First-principles data

With HSE06, we obtain for interstitial oxygen near the interface between Al2O3 and Ge(001) (0.5 Å into the Ge from interface 2, the lower (001) face of Ge against Al2O3, bonded to 3 Ge at charge 0, bonded to 1 Al + 2 Ge at charge -2) (remark: one site in one model; one charge is only metastable; includes a wider rearrangement of the stack; the defect moves or rebonds away from this site; not converged with the cell's size; its depth differs with its charge; this method missed its lab check) a thermodynamic transition level ε(0/-2) relative to the Ge valence band maximum of 0.85 eV, a depth of the (0/-2) transition level below the Ge conduction band edge of -0.18 eV, a thermodynamic charge-state transition energy (0/-2) measured from the valence band top of amorphous Al2O3 of 3.10 eV, a conduction band minimum of amorphous Al2O3 minus the (0/-2) charge transition level of 2.34 eV, a thermodynamic transition level ε(-1/-2) relative to the Ge valence band maximum of 0.83 eV and a depth of the (-1/-2) transition level below the Ge conduction band edge of -0.16 eV.
With HSE06, we obtain for oxygen vacancy (V_O) in the vicinity of the HfO2/Ge(001) interface (0.4 Å into the amorphous HfO2 from interface 1, the upper (001) face of Ge against HfO2, at a site bonded to 2 Ge + 1 Hf) (remark: one site in one model; one charge is only metastable; includes a wider rearrangement of the stack; the carrier is trapped on other atoms nearby; this method missed its lab check) a thermodynamic transition level ε(+1/0) relative to the Ge valence band maximum of -0.20 eV, a depth of the (+1/0) transition level below the Ge conduction band edge of 0.87 eV, a thermodynamic charge-state transition energy (+1/0) measured from the valence band top of amorphous HfO2 of 1.69 eV and a conduction band minimum of amorphous HfO2 minus the (+1/0) charge transition level of 3.87 eV.